First-principles data

| Crystal | Symmetry | Case | Method | 50% thermal conductivity accumulation frequency [cm^-1] | 90% thermal conductivity accumulation frequency [cm^-1] |
|---|---|---|---|---|---|
| MgMnSnO₄ | Imma | T = 600 K | r²SCAN+U | 63 | 155 |